## cubic BAs (No. 216), strontium substitutional on boron
DD-RSH-CAM results
distance from the Sr atom to its nearest neighbour, As (charge +1): 2.52 Å
displacement of the Sr atom from the lattice site (charge +1): 0.98 Å
distance from the Sr atom to its nearest neighbour, As (charge 0): 2.56 Å
displacement of the Sr atom from the lattice site (charge 0): 0.96 Å
distance from the Sr atom to its nearest neighbour, As (charge -1): 2.61 Å
displacement of the Sr atom from the lattice site (charge -1): 0.97 Å